Calculated properties

At the WC level, K(001) surface (Im-3m, no. 229) (7.8 Å slab) (remark: doubtful: it includes the strain energy of another functional's geometry) shows a γ_surf of 0.12 J m-2. When K (bcc, Im-3m) is measured, the mean surface energy is 0.149 J/m².
According to r²SCAN, WC-type NbN(11-20) surface (P-6m2, no. 187) (8.9 Å slab) (remark: doubtful: it includes the strain energy of another functional's geometry) has a γ_surf of 3.17 J m-2.
According to AM05, NiCoHfSi2(100) surface (I-4m2, no. 119) (3.7 Å slab) (remark: doubtful: it includes the strain energy of another functional's geometry) has a γ_surf of 2.53 J m-2.
At the PBE level, the (11-20) surface of InAlPSb (R3m) (10.8 Å film) shows a γ_surf of 0.54 J m-2.
According to PBE, Bi2O2Se(101) surface (I4/mmm, no. 139) (11.0 Å slab) (remark: doubtful: it includes the strain energy of another functional's geometry) has a γ_surf of 0.34 J m-2.
According to PBE, BaN2(010) surface (C2/c, no. 15) (4.4 Å slab) (remark: doubtful: it includes the strain energy of another functional's geometry) has a γ_surf of 0.58 J m-2.
According to AM05, VLiO2(11-20) surface (R-3m, no. 166) (5.5 Å slab) has a γ_surf of 1.31 J m-2.
According to EAM (force field), gamma-CuTi(110) surface (6.6 Å slab) has a γ_surf of 1.51 J m-2.
According to PBE+D3, MgSnO2(100) surface (P4/nmm, no. 129) (7.8 Å slab) (remark: doubtful: it includes the strain energy of another functional's geometry) has a γ_surf of 1.21 J m-2.
At the revPBE level, tetragonal ZrO2(100) surface (14.3 Å slab) (remark: doubtful: it includes the strain energy of another functional's geometry) shows a γ_surf of 0.71 J m-2. Measurements on ZrO2 (tetragonal, P42/nmc) find a mean surface energy of 0.9 J/m² (powder, nanostructure, surface enthalpy, nanocrystalline, area from XRD crystallite size, oxide melt solution calorimetry).
At the r²SCAN level, RhVHf2(110) surface (P4/mmm, no. 123) (6.8 Å slab) (remark: doubtful: it includes the strain energy of another functional's geometry) shows a γ_surf of 2.23 J m-2.
At the EAM (force field) level, CuAl(10-11) surface (R-3m, no. 166) (7.2 Å slab) shows a γ_surf of 1.31 J m-2.
According to r²SCAN, ordered In0.5Al0.5Sb(11-20) surface (P3m1, no. 156) (6.7 Å slab) has a γ_surf of 0.49 J m-2.
According to PET-MAD-S 1.6 (machine-learned potential), InCuF4(100) surface (C2/m, no. 12) (10.3 Å slab) has a γ_surf of 0.98 J m-2.
According to PET-OMat-S (machine-learned potential), NiTeSe(11-20) surface (P3m1, no. 156) (7.4 Å slab) has a γ_surf of 0.59 J m-2.
According to PET-MAD-S 1.6 (machine-learned potential), PbCsBr3(100) surface (I4/mcm, no. 140) (15.9 Å slab) has a γ_surf of 0.13 J m-2.
According to PET-MAD-S 1.6 (machine-learned potential), ordered Sc0.8In0.2N(100) surface (C2/m, no. 12) (18.4 Å slab) has a γ_surf of 3.49 J m-2.
At the SevenNet-0 (machine-learned potential) level, NiCoSi2(001) surface (P21, no. 4) (17.9 Å slab) shows a γ_surf of 0.91 J m-2.
According to Buckingham (force field), the (001) surface of TiO2(B) (C2/m, no. 12) (12.7 Å slab) has a γ_surf of 1.04 J m-2. As measured, TiO2 (rutile, P42/mnm) has a mean surface energy of 2.2 J/m² (calorimetry).
At the SevenNet-l3i5 (machine-learned potential) level, ordered In0.5Ga0.25Al0.25As(010) surface (Cm, no. 8) (6.2 Å slab) shows a γ_surf of 0.52 J m-2.
According to PET-OMat-S (machine-learned potential), orthorhombic NiGe(100) surface (Pnma, no. 62) (7.9 Å slab) has a γ_surf of 1.63 J m-2.
According to optB88-vdW, NbWO4(010) surface (Cmmm, no. 65) (7.0 Å slab) (remark: doubtful: it includes the strain energy of another functional's geometry) has a γ_surf of 1.33 J m-2.
According to MACE-MPA-0+D3(BJ) (machine-learned potential), the (001) surface of Sb2O3 (Pccn) (5.4 Å film) has a γ_surf of 0.79 J m-2.
According to PBE, the (0001) surface of quartz (SiO2) (P3221, no. 154) (9.1 Å slab) (remark: doubtful: it includes the strain energy of another functional's geometry) has a γ_surf of 2.30 J m-2. When SiO2 (quartz, P3121) is measured, the mean surface energy is 0.78 J/m² (powder).